Simulation summary

Formula; Space group; System; Method; Remark; Result
orthorhombic Ru4Al3Sn; Pmmm, No. 47; -; DFT-HSE06; -; formation energy -0.68 eV per atom
cubic NbPt3; Pm-3m, No. 221; (001) in-plane biaxial strain of +1%; BEEF-vdW; -; lowest q = 0 optical phonon frequency ν_opt (minus sign if imaginary) 91.44 cm^-1
MgY3C; Pm-3m; -; DFT-PBEsol; -; volume per atom 24.0 Å³/atom
monoclinic BiSbAlS4Br; Cm, No. 8; (001) in-plane biaxial strain of -2.4%; HSE06+D3(BJ); -; volume per atom 21.7 Å³/atom
monoclinic Mg2Zn3CdSe4Te2; Cm, No. 8; -; SCAN+rVV10; doubtful: it includes the strain energy of another functional's geometry; energy relative to the composition-weighted average of MgZn2Se2Te and MgCd2Se2Te in their P3m1 forms 2.618 meV/atom
tetragonal LuScNb2O8; I-4m2, No. 119; -; mBJ; -; m_e* 1.26 mₑ
hexagonal Ni2Al; P-62m, No. 189; -; DFT-PBEsol; -; "phonon-limited in-plane resistivity ρ_ab at 300 K 9.299 uOhm cm; phonon resistivity ρ_ph parallel to c at T = 300 K 6.910 uOhm cm; e-ph coupling constant 0.181; electronic mean free path at T = 300 K 11.98 nm"
hexagonal Pd6Ge2Si; P-62m, No. 189; -; optPBE-vdW; -; mean density of states in a window of roughly ±0.2 eV centred on E_F 0.244 states/eV per atom